DFT results

We ran rev-vdW-DF2 on tBuNH2 adsorbed on Ru(0001), with a quarter layer of O in hcp hollows (2×2) (non-dissociative adsorption, θ = 0.99 nm⁻²) and found that its shortest bond from adsorbate N to surface Ru is 2.26 angstrom.